Calculated properties

PBE0 predicts that Cs₂TiF₆ in Fm-3m, #225 has a calculated band gap of 8.22 eV.
HSEsol predicts that NaTl3Te4 in I422 has a magnetic moment of 0.00 μB/atom.
r2SCAN+U predicts that GdScWO₆ in P2/c, #13 has a formation energy of -3.24 eV/atom.
GGA-PBE gives sulfamide (O₂N₂H₄S) a formation energy of -0.51 eV/atom. Experimentally, it has a formation enthalpy of -129.3 kcal/mol (298 K).